| Crystal | Symmetry | Theory | Result |
|---|---|---|---|
| Zr3GeAs2 | Immm | r2SCAN | bulk modulus 123 GPa |
| NbPd9In2 | P4/mmm, No. 123 | r2SCAN | nearest neighbours (Nb–Pd) 2.74 Å; nearest neighbours (Pd–Pd) 2.74 Å; nearest neighbours (Pd–In) 2.80 Å |
| HoCu4Al8 | I4/mmm, No. 139 | r2SCAN | plasma frequency 4.43 eV; rms Fermi velocity 6.73 ×10⁵ m/s; resistivity times mean free path 17.6 ×10⁻¹⁶ Ω m²; lowest plasma frequency 4.37 eV; highest plasma frequency 4.54 eV; resistivity times mean free path along best axis 16.5 ×10⁻¹⁶ Ω m² |
| Rh2AlSi2 | P-3m1, No. 164 | r2SCAN | nearest neighbours (Rh–Si) 2.37 Å; nearest neighbours (Rh–Al) 2.51 Å |
| LiTl2TaS4 | C2, No. 5 | r2SCAN+rVV10 | quadrupole coupling size (Ta) 776 MHz; highest NQR line (Ta) 159 MHz |
| YRu2RhB | P4/mmm, No. 123 | r2SCAN | volume 14.6 Å³ per atom |
| Zr4Fe5Al | P4/mmm, No. 123 | r2SCAN | volume 15.7 Å³ per atom |
| YCo(CN)6 | P63/mmc | r2SCAN shifted to the HSE06 gap | refractive index at long wavelengths 1.56; electronic permittivity 2.43; refractive index at 589 nm 1.58; birefringence at long wavelengths 0.024; birefringence at 589 nm 0.026; Abbe number 38 |
| Li5AmO6 | C2/m, No. 12 | r2SCAN | electron mass (at 5° from [101]) 2.2 m_e; electron mass (at 5° from [10−1]) 3.2 m_e; electron mass (along b) 6.1 m_e |
| Ti3Ni2Pd3 | Immm, No. 71 | r2SCAN | plasma frequency 2.79 eV; rms Fermi velocity 2.39 ×10⁵ m/s; resistivity times mean free path 17.4 ×10⁻¹⁶ Ω m²; lowest plasma frequency 2.54 eV; highest plasma frequency 3.03 eV; resistivity times mean free path along best axis 13.9 ×10⁻¹⁶ Ω m² |
| Ta2Nb3 | C2/m, No. 12 | r2SCAN | volume 18.0 Å³ per atom |
| LaSc2Zn6 | P6/mmm, No. 191 | r2SCAN | states at the Fermi level per eV per atom of its element (La 5d) 0.94; states at the Fermi level per eV per atom of its element (La 4f) 0.11; states at the Fermi level per eV per atom of its element (Sc 3d) 1.25; states at the Fermi level per eV per atom of its element (Zn 3d) 0.012 |
| Ba4CoTa10O30 | Imm2 | r2SCAN+U | density 7.96 g/cm³ |
| MgCu5Al7 | Imm2 | r2SCAN | states at the Fermi level per eV per atom of its element (Cu 3d) 0.075; states at the Fermi level per eV per atom of its element (Al 3p) 0.25 |
| C40 TaGe2 | - | r2SCAN | elastic constant (C11) 294 GPa; elastic constant (C12) 78.1 GPa; elastic constant (C13) 80.8 GPa; elastic constant (C33) 421 GPa; elastic constant (C44) 112 GPa |
| Ba2SrCaSe4 | P2/m, No. 10 | HSE06 | calculated band gap 2.76 eV |